crystal & symmetry & case & theory & remark & result \\
\hline
clean (100) face of silicon with p(2×2)-ordered buckled dimers & - & band of the rock of CH3 bonded to Si (mixed with the antisymmetric Si-C stretch of CH3 bonded to Si; the 2nd highest in wavenumber of 3 such; one mode per cell) at the reacting site after the step SiMe3Cl → SiMe3* + Cl*, 1.2 nm² cell & r2SCAN+rVV10 & the product may have lower forms & harmonic vibrational frequency 738 cm^-1 \\
beta-Si3N4 & P63/m & C on Si's site next to a vacancy of N, on the N site with 3 Si neighbours at a mean 1.74 Å, net spin 1 μB at charge 0 and 0 μB at charge -1, in a metastable form at charge 0 & r2SCAN & such values missed their lab check & PL FWHM (0 K, electron capture, initial charge 0) 0.61 eV; spectral width of the emission at T = 0 K (h⁺ capture, initial q = -1) 0.72 eV \\
a-InGaO (In:Ga = 1:2) & - & O atom (bonded to 3 Ga at 1.86 to 1.97 Å), defect-free, quenched sample 6 & LAK on r2SCAN geometries & such values missed their lab check; a learned potential made the glass & ¹⁷O quadrupolar coupling constant C_Q 5.08 MHz \\
Si(GeH3)2(OH)–GeH3 + H3O⁺(aq) (Si–Ge acid hydrolysis, SiGe cluster model) & - & 3 further explicit waters, etchant at 1 mol/L, direct path with no adduct & PBE0-D3(BJ)/SMD//B3LYP-D4 & this method missed its lab check; probably too high, as the hydronium must stay beside the bond; ωB97M-V's barriers for Ge and SiGe are far above those from measured etch rates & activation free energy at 25 °C (largest rise from the reactants or any earlier minimum) 140.3 kJ mol⁻¹; log10 of the reaction rate per bond in 1/s from the Eyring equation at 25 °C with 1 M etchant -11.8 \\
TiF3-NHTi(OH)3 + H3PO4 reaction in water (Ti–N cleavage, cluster model of an oxidized Ti nitride surface) & - & 3 further explicit waters, etchant at 1 mol/L, a path on which the metal first binds the new group & PBE0-D3(BJ)/SMD//B3LYP-D4 & this method missed its lab check; the change with temperature is unreliable; rough, as its top isn't a saddle; the metal has fewer neighbors than in many solids, so may react far more easily than its film; the metal may hold too few waters; ωB97M-V's barriers on metals are below measured ones; forms with a further bridge, which can be much lower, were left out & log10 of the reaction rate per bond in 1/s from the Eyring equation at 80 °C with 1 M etchant 7.5; log10 of the reaction rate per bond in 1/s from the Eyring equation at 160 °C with 1 M etchant 8.8 \\
adsorbed Ir monomer on compressively strained Ti(0001) (3%, biaxial) & - & - & transition-state theory on RPBE with PBEsol's prefactor & not checked against measurements; probably depends on the cell's size; the program warned about an electronic state; the clean slab's structure differs between functionals & k_hop per path along the easiest direction (T = 25 °C) 1.4e+07 s⁻¹; k_hop per path along the easiest direction (T = 100 °C) 1.6e+08 s⁻¹; k_hop per path along the easiest direction (T = 250 °C) 2.4e+09 s⁻¹; k_hop per path along the easiest direction (T = 400 °C) 1.1e+10 s⁻¹ \\
wurtzite-phase AlN in which 25% of the cations are replaced by magnesium and 25% by hafnium, with the substituents filling neighboring basal cation layers one by one & - & stress-free, Al24Mg12Hf12N48 cell, uniform polarization reversal through the layered hexagonal structure & r2SCAN+rVV10 & this method missed its lab check; real films switch at far lower fields & intrinsic Ec from the steepest slope of the path (forward) 11.6 MV/cm; intrinsic switching field from the maximum slope of the energy path, backward 11.6 MV/cm \\
α-cristobalite SiO2(101) with a single-silanol density of 4.9 nm⁻² & - & loss peak (mostly the O-H stretch of hydrogen-bonded OH bonded to Si) in the infrared difference spectrum (after less before, reacting groups only, field normal to the surface, 20 cm-1 line width) of the step O-HfCl3* + NH3 → O-HfCl2(NH2)* + HCl (earlier: HfCl4 binds at O-H and loses Cl as HCl), 1.6 nm² cell & r2SCAN+rVV10 & such values missed their lab check in r2SCAN+rVV10; the product may have lower forms & harmonic vibrational frequency 3634 cm^-1 \\
O vacancy near the interface of an Al2O3 and SiO2 bilayer on Si(001), Al2O3 outermost & - & 0.0 Å into the amorphous SiO2 from interface 4, the lower (001) face of Si against SiO2, at a site bonded to 2 Si, Fermi level at the VBM of Si, against O2 molecules & HISS & one site in one model; not checked against measurements & formation energy of the 0 charge state 4.88 eV \\
bixbyite indium oxide & Ia-3, #206 & C substituting for O, charge +3, spin 1/2, about C1 symmetry, nucleus: In with 5 O at 2.04 to 2.33 Å, 3.8 Å from the atom with the most spin & HSE06 & this charge is never the stable one; the isotropic part lacks core polarization & indium-115 isotropic HFC constant 184 MHz; anisotropic ¹¹⁵In hyperfine interaction constant b (A∥ = a + 2b) 5.35 MHz \\
cubic gallium phosphide & - & Cu substituting for Ga, charge 0, spin 1, about C3v symmetry, nucleus: P with 1 Cu at 2.27 Å and 3 Ga at 2.34 Å, 2.27 Å from the atom with the most spin & HSE06 & sensitive to the k-mesh & spin density integrated over the atom's Voronoi cell 0.041 electrons; integrated p spin density inside the atomic PAW sphere 0.024 electrons; d-projected spin magnetization within the atom's PAW sphere 0.004 electrons \\
amorphous InGaZnO4 surface carrying 6.9 × 10¹⁴ OH/cm² & - & band of the O-H stretch of hydrogen-bonded OH bonded to Ga and In (the lower in wavenumber of 2 such; one mode per cell) at the reacting site before the step O-H* + O-WF5* → (O)2WF4* + HF (earlier: WF6 binds at O-H and loses F as HF), 1.2 nm² cell & r2SCAN+rVV10 & one small patch, and a learned potential made the glass & avg. bond length (stretching bonds) 0.988 Å; Cartesian spring constant between the bonded atoms along the internuclear axis 37.6 eV/Å²; H···O hydrogen-bond length 1.75 Å \\
a-InGaO (In:Ga = 3:1) & - & 12 non-hydroxyl O atoms (those within 4 Å of the defect) at interstitial H (charge +1; as a hydroxyl; nearest metals Ga at 2.2 Å, In at 2.6 Å, In at 2.6 Å, In at 2.7 Å and In at 2.7 Å) & r2SCAN & not checked against measurements; a learned potential made the glass; without the cell's charged background, about 0.2 eV higher per unit of positive charge & average initial-state O 1s core-level binding energy shift relative to the same atoms in the defect-free structure 0.17 eV \\
ZrSi2 (zirconium disilicide) & Cmcm, #63 & Y substituting for Zr, rich limits set by the pure elements or spontaneous vacancies, ignoring other compounds & optB86b-vdW on r2SCAN geometries & not checked against measurements & solution energy of Y under Zr-rich conditions, relative to bulk Y 0.38 eV; solution energy of Y under Si-rich conditions, relative to bulk Y -1.63 eV \\
additional F atom in a-Ru72B28 & - & mean over cells, no tunneling & r2SCAN + harmonic transition-state theory & not checked against measurements; a most stable site has a host atom moved to another place, and a lower one may have been missed; a site's energy may be too low, if the glass itself settled; for H in metallic glasses such barriers are mostly above the measured ones; a learned potential made the glass; may be off by several orders of magnitude & common logarithm of the diffusion coefficient D (m² s⁻¹) at 25 °C -45.4; common logarithm of the diffusion coefficient D (m² s⁻¹) at 100 °C -37.7; common logarithm of the diffusion coefficient D (m² s⁻¹) at 400 °C -24.0 \\
amorphous In-Ga oxide (In:Ga = 2:1) & - & In atom (bonded to 5 O at 2.03 to 2.17 Å), defect-free, quenched sample 7 & r2SCAN with semicore states & such values missed their lab check, which had only other elements; a learned potential made the glass & nuclear quadrupole interaction constant C_Q(¹¹⁵In) -248 MHz \\